IrSc7Br12 (space group R-3, rhombohedral), 193Ir nuclear gamma resonance (NGR) spectrum / r2SCAN+rVV10 / Ir isomer shift relative to Ir metal 3.94 mm/s
Zn3AgCa2Ge4 (space group P-4m2, tetragonal) / r2SCAN meta-GGA / free-carrier plasma frequency 4.57 eV / rms band velocity at the Fermi level 7.58 ×10⁵ m/s / interconnect figure of merit ρλ 20.1 ×10⁻¹⁶ Ω m² / min. plasma freq. 2.51 eV / ωp,max 5.31 eV / ρλ product along the best axis 15.1 ×10⁻¹⁶ Ω m²
PtNi3 (space group Cmcm, orthorhombic) / r2SCAN meta-GGA / 11 component of the elastic stiffness tensor in Voigt notation 374 GPa / 12 component of the elastic stiffness tensor in Voigt notation 164 GPa / 13 component of the elastic stiffness tensor in Voigt notation 144 GPa / 22 component of the elastic stiffness tensor in Voigt notation 345 GPa / 23 component of the elastic stiffness tensor in Voigt notation 112 GPa / 33 component of the elastic stiffness tensor in Voigt notation 365 GPa
Mg3SiO4F2 (space group Pnma, orthorhombic) / r2SCAN meta-GGA / electric field gradient Vzz at Si -1.85 ×10²¹ V/m² / η of the EFG at Si 0.16 / electric field gradient Vzz at F -4.74 ×10²¹ V/m² / η of the EFG at F 0.60
Pt2Pd5Mo (space group Pbam, orthorhombic) / r2SCAN meta-GGA / Mo 4d partial density of states at the Fermi level per eV per Mo atom 1.61 / Pd 4d partial density of states at the Fermi level per eV per Pd atom 0.63 / Pt 5d partial density of states at the Fermi level per eV per Pt atom 0.72
InLi4SbO6 (space group C2, monoclinic) / r2SCAN meta-GGA / me* along b 0.44 m0 / electron effective mass at 5° from the normal to the bc plane 0.45 m0 / effective electron mass at 5° to the c direction 0.52 m0
Cr2Tl2TeSe6 (space group C2/m, monoclinic) / r2SCAN+rVV10 shifted to the HSE06 gap / index of refraction at 589 nm almost perpendicular to the ab-plane 3.85 / refractive index for 589 nm light polarised at an angle of 4° to the a-axis 4.32 / nb(589 nm) 4.79
V3Se2S2 (space group C2/m, monoclinic) / r2SCAN meta-GGA / net magnetization 0.00 μB/atom